Calculated properties

thermal Ir ALD on Ir(211) (Ir(acac)3 + N2H4), doses: 10 Pa for 2 s then 100 Pa for 10 s, with 5 s purges, acac: acetylacetonate / a mean-field microkinetic model on r2SCAN+rVV10//rev-vdW-DF2 (worse than guessing on published processes) (remark: this model missed its lab check; every site acts as a step edge in the model; the model has no sink for the precursor's carbon, so any that stays limits growth; self-limited growth) / net areal density of Ir atoms added per cycle at 400 °C: 0.98 atoms/nm²